Computed values

Within DD-PBE0 on HSE06 geometries, Mg on Al's site next to N on O's site in α-Al2O3 [R-3c] (charge +1, spin 1/2, about C1 symmetry) is found to have a total spin-up minus spin-down population of the Al atoms of 0.01 electrons, a total spin-up minus spin-down population of the Mg atoms of 0.01 electrons, a total spin-up minus spin-down population of the N atoms of 0.76 electrons and a total spin-up minus spin-down population of the O atoms of 0.21 electrons.

Within PBEsol on HSE06 geometries, a vanadium dopant on an aluminum site in AlN (aluminum nitride) (charge state 0, S = 1, approximately C_3v symmetry) is found to have a total spin-up minus spin-down population of the Al atoms of 0.10 electrons, a total spin-up minus spin-down population of the N atoms of 0.13 electrons and a total spin-up minus spin-down population of the V atoms of 1.77 electrons.

Within HSE06 hybrid DFT, a lithium interstitial next to an aluminum dopant on a silicon site in alpha-quartz silica [P3_221, trigonal] (q = -1, S = 1/2, approximately C1 symmetry) (remark: this charge is never the stable one) is found to have a total spin-up minus spin-down population of the Al atoms of 0.00 electrons, a total spin-up minus spin-down population of the Li atoms of 0.01 electrons, a total spin-up minus spin-down population of the O atoms of 0.46 electrons and a total spin-up minus spin-down population of the Si atoms of 0.52 electrons.

Within PBEsol on HSE06 geometries, an aluminum dopant on a silicon site next to an aluminum dopant on a silicon site in 4H-silicon carbide [P6_3mc, hexagonal] (4H polytype, q = 0, S = 1, two Si(k) sites, near-Cs) (remark: the ground state is unsure; probably depends on the cell's size) is found to have a total spin-up minus spin-down population of the Al atoms of 0.05 electrons, a total spin-up minus spin-down population of the C atoms of 1.81 electrons and a total spin-up minus spin-down population of the Si atoms of 0.14 electrons.